compound & space group & case & functional & result \\
\hline
RhIr2Al3 & P4/mmm & in the RhNi2Al3 lattice & PBEsol & product of resistivity and electron mean free path along the c direction 23.53 10⁻¹⁶ Ω m² \\
AgCuIn2 & I4/mmm & - & PBEsol & product of resistivity and electron mean free path along the c direction 8.458 10⁻¹⁶ Ω m² \\
SrAuZn3 & I4mm & - & r2SCAN & product of resistivity and electron mean free path along the c direction 19.22 10⁻¹⁶ Ω m² \\
NbNiGe & I4/mmm & - & r2SCAN & product of resistivity and electron mean free path along the c direction 11.21 10⁻¹⁶ Ω m² \\
LaCo2B2 & I4/mmm & under biaxial strain of -3% in the (001) plane & PBEsol & product of resistivity and electron mean free path along the c direction 11.04 10⁻¹⁶ Ω m²; strain energy 23.86 meV atom⁻¹; average in-plane stress (tensile positive) -9.642 GPa \\
CaPt2GaGe & I4mm & - & r2SCAN & product of resistivity and electron mean free path along the c direction 17.89 10⁻¹⁶ Ω m² \\
Zr4Mo & I4/m & - & r2SCAN & product of resistivity and electron mean free path along the c direction 8.921 10⁻¹⁶ Ω m² \\
ZrN & R3m & - & r2SCAN & product of resistivity and electron mean free path along the c direction 107.5 10⁻¹⁶ Ω m² \\
Pd2GaAl2 & P-3m1 & - & PBEsol & product of resistivity and electron mean free path along the c direction 21.69 10⁻¹⁶ Ω m² \\
LaCuNiGe2 & I-4m2 & in the LaCuAuGe2 lattice & r2SCAN & product of resistivity and electron mean free path along the c direction 11.07 10⁻¹⁶ Ω m² \\
BaCuGaGe2 & I-4m2 & - & r2SCAN & product of resistivity and electron mean free path along the c direction 44.70 10⁻¹⁶ Ω m² \\
Sc3Rh2 & P-3m1 & in the Sc3Pt2 lattice & r2SCAN & product of resistivity and electron mean free path along the c direction 10.45 10⁻¹⁶ Ω m² \\